Computed values

With linear response in r2SCAN, we obtain for Hf3ZrN4 in #194 an electron-phonon coupling constant λ of 0.622.
With linear response in r2SCAN, we obtain for Zr6ON in #163 an electron-phonon coupling constant λ of 0.31.
Calculations on La4Zn2O in #139 with linear response in r2SCAN yield an electron-phonon coupling constant λ of 0.25.
Calculations on Al3Ge in #221 with linear response in r2SCAN yield an electron-phonon coupling constant λ of 0.98.